DFT results

formula & case & theory & remark & log10 of the first-order rate constant for reaction of the adsorbed species, in s⁻¹, at 250 °C \\
\hline
amorphous SiO2 with 4.1 OH per nm² & reaction O-[C3H9Si]* + HfI4 → O-HfI3* + [C3H9Si]I at a full inhibitor layer of (dimethylamino)trimethylsilane (bound by SiMe3(NMe2) + H* → SiC3H9* + C2H7N; 2.8 per nm²), 1.45 nm² cell, gas at 10 Pa & transition-state theory on HSE06-D3(BJ)//r2SCAN+rVV10 & not checked against measurements; one patch of a glass that a learned potential made; the slab has a lower form; with estimated vibrations & -5.2 \\